First-principles data

Q: What does r2SCAN+rVV10 give for a freestanding (001)-oriented tetragonal Hf₀.₅Zr₀.₅O₂ (P42/nmc) thin film with a thickness of 2 cation layers (indices based on a 3.6 × 3.6 × 5.2 Å unit cell, layered Hf/Zr ordering, 2 adsorbed H₂O per face, 26 Å² surface cell) (remark: not checked against measurements; it may have no barrier to the lower form; sensitive to the arrangement of H; only metastable)?
A: The mean cation–O bond length for 4-coordinate O on the higher-vacuum-level side is 2.21 Å, the average Bader charge of 4-fold cation-coordinated oxygen at the higher-vacuum-level surface is -1.32 e, the mean d(cation–OH) for OH bonded to 2 cations on the face with higher E_vac is 2.21 Å and the mean q_Bader of OH bound to 2 cations (face with higher E_vac) is -0.68 e.